Calculated properties

Ga3Al2N2P3 in I-4m2, neutral N-on-P antisite (next to 4 Ga), 50-atom cell, from the pure elements; r²SCAN; defect formation enthalpy ΔH_f -0.1 eV
MgZn6O7 in R3, neutral Zn vacancy (site 1 of 2), 28-atom cell, from the pure elements; MACE-MPA-0+D3(BJ) (machine-learned potential); defect formation enthalpy ΔH_f 4.9 eV